First-principles data

According to r2SCAN, an In atom (bonded to 5 O; 3.11 Å from the defect) at interstitial H (charge -1; as H on metal; nearest metals Zn at 1.6 Å, Zn at 1.8 Å, Ga at 2.8 Å, Ga at 3.0 Å and In at 3.1 Å) in InGaZnO₄ quenched into the amorphous state at 3 K ps⁻¹ (remark: such values missed their lab check, which had only other elements; a learned potential made the glass; usually not the lowest form at this charge; the sign means little, as η is near 1) has a ¹¹⁵In NQCC (C_Q) of -221 MHz and a quadrupole asymmetry parameter η of 0.91.